Task: estimate the rev-vdW-DF2 result for H loss from adsorbed CoH(PF<sub>3</sub>)<sub>4</sub> to give Co(PF<sub>3</sub>)<sub>4</sub>* and H* on the Co/Si termination of CoSi(100) after preadsorption of 5.1 CH<sub>3</sub>/nm² (slab cell with a surface area of 1.56 nm²) (remark: the barrier may be too high, as the path starts above the reactants' lowest state).
Answer: Co–H distance in the transition state, breaking bond 2.10 Å, ν<sub>imag</sub> of the transition state (magnitude, slab frozen) 46 cm-1, net charge on the adsorbate at the saddle point (Bader partitioning) -0.60 e and ZPE correction to the forward barrier -0.13 eV